Simulation summary

compound	symmetry	method	result
Sc4Pd5Pt4	I4/m	r2SCAN	mean atoms-in-molecules (AIM) charge on Sc 1.66 e; mean atoms-in-molecules (AIM) charge on Pd -0.59 e; mean atoms-in-molecules (AIM) charge on Pt -0.91 e
La3NiSn	P63/mmc	r2SCAN	mean atoms-in-molecules (AIM) charge on La 1.03 e; mean atoms-in-molecules (AIM) charge on Ni -1.24 e; mean atoms-in-molecules (AIM) charge on Sn -1.84 e
Ta4NbCr	P4/mmm	r2SCAN	mean atoms-in-molecules (AIM) charge on Ta 0.05 e; mean atoms-in-molecules (AIM) charge on Nb 0.06 e; mean atoms-in-molecules (AIM) charge on Cr -0.26 e
PdAu2Bi	Pmmn	r2SCAN	mean atoms-in-molecules (AIM) charge on Pd -0.19 e; mean atoms-in-molecules (AIM) charge on Au -0.24 e; mean atoms-in-molecules (AIM) charge on Bi 0.67 e